formula, case, functional, CQ(¹¹B) [MHz], η, ∫(ρ↑ − ρ↓) dV over the atom's Voronoi cell [electrons]
h-BN, "interstitial hydrogen complexed with nitrogen on the boron site, at the measured lattice, charge 0, spin 1/2, about Cs symmetry, nucleus: B with 3 N at 1.44 to 1.45 Å, 3.06 Å from the atom with the most spin, mean of 2 alike", HSE06 hybrid DFT, 3.72, 0.03, 0.000